Simulation summary

At the DFT (LDA) level, tetragonal (P42/nmc) ZrO2 with Sr on 6.25% of the cation sites and compensating vacancies on 3.12% of the O sites (clamped to the polar phase's (111) plane at +2% biaxial strain, in its own lowest orientation, one quasi-random Zr30Sr2O62 cell) (remark: the same calculation in r2SCAN+rVV10 missed its lab check) shows a total energy referenced to the monoclinic film of -38.2 meV per formula unit.